Calculated properties

compound & symmetry & system & theory & remark & result \\
\hline
bare anatase TiO2(101) & - & ordered monolayer of the carboxylic acid C19H38O2 (R-COOH → RCOO* + H*, R = octadecyl, H* on a surface anion) & optB88-vdW on rev-vdW-DF2 geometries & this kind of calculation missed its lab check & packing density with the lowest energy per molecule among 2.58, 3.45 and 5.17 3.45 molecules/nm² \\
B + Hg system (two neutral atoms in free space) & - & lowest state found, E(AB) − E(A) − E(B) & scalar-relativistic LDA & not checked against measurements & interaction energy at a separation of 0.2 Å 6347.6 eV; interaction energy at a separation of 0.25 Å 3922.0 eV; interaction energy at a separation of 0.3 Å 2581.0 eV; interaction energy at a separation of 0.35 Å 1754.0 eV; interaction energy at a separation of 0.4 Å 1226.0 eV; interaction energy at a separation of 0.45 Å 882.5 eV \\
surface reaction SiF$_{2}$I_ads → SiFI_ads + F_ads on NiSi(111), Ni/Si termination & - & - & RPBE//rev-vdW-DF2 & - & energy barrier for the surface reaction from the adsorbed initial state 0.85 eV \\
the reaction SiF(CH3)3* → Si(CH3)3* + F* on Ru(0001) & - & - & RPBE//rev-vdW-DF2 & not checked against measurements & reaction energy with each species adsorbed separately 0.94 eV \\
a Si dangling bond (backed by three Si) near the interface of SiO2 on Si(001) under 1.5% biaxial tension & - & 0.9 Å into the Si from interface 2 & TASK & one site in one model; shallow levels aren't counted & thermodynamically stable charge state with the Fermi level at the Si valence band maximum 0.00 e; charge state of lowest formation energy at the Si conduction band minimum -1 e \\
Hf_Mo+V_S defect complex in free-standing 2H-MoS$_{2}$ single layer & - & - & DFT-HSE06 & not checked against measurements & formation energy when neutral (from hcp Hf, bcc Mo and α-S) 2.45 eV \\
InGaZnO$_{4}$ (indium gallium zinc oxide) & P2/m & N-Zn pair ($\mathrm{N_{O}}$–$\mathrm{Zn_{Ga}}$), Ga and Zn ordered in rows, charge +1, spin 1/2, on the O site with 2 Ga and 2 Zn at a mean 1.99 Å, about Cs symmetry, nucleus: O with 1 Ga at 1.88 Å and 3 Zn at 1.96 to 2.20 Å, 3.25 Å from the atom with the most spin, mean of 2 alike & DFT-HSE06 & this charge is never the stable one & a$_{iso}$(¹⁷O) -3.61 MHz; A$_{dip}$(¹⁷O) (A∥ = A$_{iso}$ + 2A_dip) -1.62 MHz; ¹⁷O quadrupole coupling constant 2.84 MHz; asymmetry parameter η 0.83; Voronoi atomic spin population ρ 0.008 electrons; p-projected spin magnetization within the atom's PAW sphere 0.007 electrons \\
otherwise H-covered 4H-SiC(000-1) with bilayer steps & - & band of the antisymmetric deformation of SiH3 bonded to Si (2 modes per cell) at the reacting site after the step SiH4(g) → SiH3* + H* (at an atom of a step's edge and the lower terrace's nearest (bare Si and bare C); with very narrow terraces), 2.6 nm² cell & DFT-PBEsol & the product may have lower forms & harmonic freq. (intensity-weighted avg.) 891 cm^-1 \\